* SrRu₂IrGa₄ (space group R3̄m), neutral point defect v_Ga (4-fold site), 32-atom supercell: DFT-r2SCAN N(E) within ~0.4 eV of E_F 0.541 states/eV per atom
* Cu₂Cr₃TaS₈ (space group P2/m), point defect Co_Cu, on 1 of 4 sublattice sites: r2SCAN+rVV10 (remark: not the ground state) N(E) within ~0.4 eV of E_F 0.165 states/eV per atom, spin polarization near the Fermi level -18.65 %, net spin magnetization integrated over the cell 19.96 Bohr magnetons, largest local magnetic moment (spin contribution) 2.853 Bohr magnetons